B2GP-PLYP-D3(BJ)//ωB97X-D3(BJ) predicts that gaseous V(OMe)2 (name: dimethoxovanadium) (remark: not checked against measurements) has an ionisation energy (vertical) of 7.17 eV and an AIE of 7.01 eV.
B2GP-PLYP-D3(BJ)//ωB97X-D3(BJ) gives gaseous VO(OMe) (name: methoxooxovanadium) (remark: not checked against measurements; spin-contaminated) an ionisation energy (vertical) of 8.29 eV.
ωB97M-V//ωB97X-D3(BJ) predicts that gaseous Ir(C2H4) (name: (ethylene)iridium) (remark: not checked against measurements) has an ionisation energy (vertical) of 7.49 eV and an AIE of 7.45 eV.
ωB97M-V//ωB97X-D3(BJ) gives gaseous SiClI2 (name: chlorodiiodosilyl radical) (remark: not checked against measurements) an ionisation energy (vertical) of 8.26 eV, an EA_vert of 2.29 eV, an adiabatic electron affinity of 3.27 eV and a vertical electron detachment energy of the anion of 3.76 eV.
PBE0-D3(BJ)//ωB97X-D3(BJ) gives gaseous AsH2(OEt) (name: ethoxyarsine) (remark: not checked against measurements) an ionisation energy (vertical) of 9.94 eV and an AIE of 8.92 eV.
ωB97M-V//ωB97X-D3(BJ) gives gaseous InCl3(NHMe2) (name: trichloro(dimethylamine)indium) (remark: not checked against measurements) an ionisation energy (vertical) of 11.01 eV, an adiabatic ionisation potential (AIP) for forming the cation as weakly bound fragments of 9.21 eV, an adiabatic electron affinity of 1.38 eV and a vertical electron detachment energy of the anion of 2.64 eV.
ωB97M-V//ωB97X-D3(BJ) predicts that gaseous SnMe3(SiH3) (name: trimethyl(silyl)tin) (remark: not checked against measurements) has an ionisation energy (vertical) of 9.22 eV and an AIE of 8.37 eV.
PBE0-D3(BJ)//ωB97X-D3(BJ) predicts that gaseous W(CO)5(PH3) (name: pentacarbonyl(phosphine)tungsten) (remark: not checked against measurements) has an ionisation energy (vertical) of 8.04 eV, an AIE of 7.92 eV and an EA_vert of 0.44 eV.
PBE0-D3(BJ)//ωB97X-D3(BJ) predicts that gaseous Al(NEt2)3 (name: tris(diethylamido)aluminium) has an ionisation energy (vertical) of 7.18 eV.
B2GP-PLYP-D3(BJ)//ωB97X-D3(BJ) gives gaseous MoCl4(PMe3)2 (name: tetrachlorobis(trimethylphosphine)molybdenum) (remark: not checked against measurements) an ionisation energy (vertical) of 7.49 eV, an AIE of 6.99 eV, an EA_vert of 2.29 eV, an adiabatic electron affinity of 2.62 eV and a vertical electron detachment energy of the anion of 2.83 eV.
CCSD(T)//ωB97X-D3(BJ) gives gaseous Sn(OMe) (name: methoxotin) (remark: not checked against measurements) an ionisation energy (vertical) of 6.72 eV, an AIE of 6.42 eV, an EA_vert of 0.81 eV, an adiabatic electron affinity of 0.96 eV and a vertical electron detachment energy of the anion of 1.04 eV.
CCSD(T)//ωB97X-D3(BJ) predicts that gaseous GeCl2Br2 (name: dibromodichlorogermane) has an ionisation energy (vertical) of 11.10 eV.
CCSD(T)//ωB97X-D3(BJ) predicts that gaseous B(SH) (name: (sulfanyl)boron) (remark: not checked against measurements) has an ionisation energy (vertical) of 9.32 eV, an AIE of 9.20 eV, an EA_vert of 0.10 eV, an adiabatic electron affinity of 0.39 eV and a vertical electron detachment energy of the anion of 0.51 eV.
PBE0-D3(BJ)//ωB97X-D3(BJ) predicts that gaseous IrCp(CO)(SMe2) (name: carbonyl(cyclopentadienyl)(dimethyl sulfide)iridium) (remark: not checked against measurements) has an ionisation energy (vertical) of 6.52 eV and an AIE of 6.29 eV.
PBE0-D3(BJ)//ωB97X-D3(BJ) gives gaseous SnMe2(NH2)2 (name: diamidodimethyltin) (remark: not checked against measurements) an ionisation energy (vertical) of 8.38 eV and an AIE of 7.82 eV.
PBE0-D3(BJ)//ωB97X-D3(BJ) gives gaseous RuS3 (name: ruthenium trisulfide) (remark: not checked against measurements) an ionisation energy (vertical) of 9.37 eV and an EA_vert of 2.92 eV.
ωB97M-V//ωB97X-D3(BJ) predicts that gaseous GaCl(OiPr) (name: chloro(isopropoxo)gallium) (remark: not checked against measurements) has an ionisation energy (vertical) of 8.54 eV, an EA_vert of 1.94 eV, an adiabatic electron affinity of 2.77 eV and a vertical electron detachment energy of the anion of 3.39 eV.
B2GP-PLYP-D3(BJ)//ωB97X-D3(BJ) gives gaseous TeHPh (name: hydrido(phenyl)tellurium) (remark: not checked against measurements) an ionisation energy (vertical) of 8.23 eV and an AIE of 7.84 eV.
ωB97M-V//ωB97X-D3(BJ) gives gaseous AlCl2(OCH2CF3) (name: dichloro(2,2,2-trifluoroethoxo)aluminium) (remark: not checked against measurements) an ionisation energy (vertical) of 11.22 eV, an AIE of 10.52 eV, an adiabatic electron affinity of 1.05 eV and a vertical electron detachment energy of the anion of 2.74 eV.
CCSD(T)//ωB97X-D3(BJ) gives gaseous AlH2I (name: dihydridoiodoaluminium) an ionisation energy (vertical) of 9.87 eV and an AIE of 9.50 eV.
ωB97M-V//ωB97X-D3(BJ) gives gaseous WF5(NEt2) (name: (diethylamido)pentafluorotungsten) (remark: not checked against measurements) an ionisation energy (vertical) of 9.92 eV, an EA_vert of 2.29 eV, an adiabatic electron affinity of 2.68 eV and a vertical electron detachment energy of the anion of 3.11 eV.
CCSD(T)//ωB97X-D3(BJ) gives gaseous MoOClBr (name: bromochlorooxomolybdenum) (remark: not checked against measurements) an ionisation energy (vertical) of 9.24 eV, an AIE of 9.07 eV, an EA_vert of 2.06 eV, an adiabatic electron affinity of 2.19 eV and a vertical electron detachment energy of the anion of 2.22 eV.
B2GP-PLYP-D3(BJ)//ωB97X-D3(BJ) gives gaseous C2H3Cl (name: chloroethylene) an ionisation energy (vertical) of 10.03 eV and an AIE of 9.78 eV.
ωB97M-V//ωB97X-D3(BJ) predicts that gaseous BCl3(AsH3) (name: (arsine)trichloroboron) (remark: not checked against measurements) has an ionisation energy (vertical) of 10.31 eV, an AEA to a weakly bound anionic complex of fragments of 1.89 eV and a VDE (anion optimizes to a loose complex of fragments) of 5.03 eV.
CCSD(T)//ωB97X-D3(BJ) gives gaseous V(SH)2 (name: bis(sulfanyl)vanadium) (remark: not checked against measurements) an ionisation energy (vertical) of 8.76 eV, an AIE of 8.00 eV, an EA_vert of 1.55 eV, an adiabatic electron affinity of 1.58 eV and a vertical electron detachment energy of the anion of 1.69 eV.
B2GP-PLYP-D3(BJ)//ωB97X-D3(BJ) gives gaseous SnH3(SH) (name: trihydrido(sulfanyl)tin) (remark: not checked against measurements) an ionisation energy (vertical) of 9.53 eV, an AIE of 9.17 eV, an adiabatic electron affinity of 0.24 eV and a vertical electron detachment energy of the anion of 1.62 eV.
ωB97M-V//ωB97X-D3(BJ) predicts that gaseous TiClBr2 (name: dibromochlorotitanium) (remark: unsure, as CCSD(T) disagrees) has an ionisation energy (vertical) of 9.27 eV.
ωB97M-V//ωB97X-D3(BJ) predicts that gaseous MoF3Cl2 (name: dichlorotrifluoromolybdenum) (remark: not checked against measurements; unsure, as CCSD(T) disagrees) has an ionisation energy (vertical) of 10.17 eV.
ωB97M-V//ωB97X-D3(BJ) predicts that gaseous CoCl2(py) (name: dichloro(pyridine)cobalt) (remark: not checked against measurements; an electronic state is unsure) has an ionisation energy (vertical) of 9.31 eV.
CCSD(T)//ωB97X-D3(BJ) gives gaseous Si(iPr)F2 (name: difluoro(isopropyl)silicon) (remark: not checked against measurements) an ionisation energy (vertical) of 8.56 eV, an AIE of 7.40 eV, an EA_vert of 1.05 eV and a vertical electron detachment energy of the anion of 2.27 eV.
B2GP-PLYP-D3(BJ)//ωB97X-D3(BJ) predicts that gaseous SbH (name: antimony monohydride) (remark: not checked against measurements) has an ionisation energy (vertical) of 8.58 eV, an AIE of 8.58 eV, an EA_vert of 1.16 eV, an adiabatic electron affinity of 1.17 eV and a vertical electron detachment energy of the anion of 1.16 eV.
ωB97M-V//ωB97X-D3(BJ) gives gaseous HfCl(OEt) (name: chloro(ethoxo)hafnium) (remark: not checked against measurements; the spin-orbit correction may lower a closed shell slightly too much) an ionisation energy (vertical) of 7.41 eV, an AIE of 6.89 eV, an EA_vert of 0.48 eV and an adiabatic electron affinity of 0.66 eV.